Calculated properties

GGA-PBEsol predicts that lead disulfide (space group Fd-3m, cubic) has a wavenumber of the lowest-lying optical phonon at the Brillouin zone centre (negative if imaginary) of 27.36 1/cm.
GGA-PBEsol predicts that Al2 In2 P3 Sb1 (space group R3m, rhombohedral) (+1% biaxial strain in the (11-20) plane) has a wavenumber of the lowest-lying optical phonon at the Brillouin zone centre (negative if imaginary) of 41.77 1/cm.
GGA-PBEsol gives Mg3TaPd4 (space group P4/mmm) a wavenumber of the lowest-lying optical phonon at the Brillouin zone centre (negative if imaginary) of 59.69 1/cm, a ρ<sub>ab</sub> (phonon-limited, 300 K) of 14.61 μΩ·cm, a ρ<sub>ph</sub>(300 K) along c of 11.06 μΩ·cm, an e-ph coupling constant of 0.398 and an electronic MFP λ<sub>e</sub> (T = 300 K) of 12.85 nm.
GGA-PBEsol predicts that ZrAl3-type Pd<sub>3</sub>In (space group I4/mmm, tetragonal) (+2% uniaxial strain along [001], other dimensions held) has a wavenumber of the lowest-lying optical phonon at the Brillouin zone centre (negative if imaginary) of 97.17 1/cm.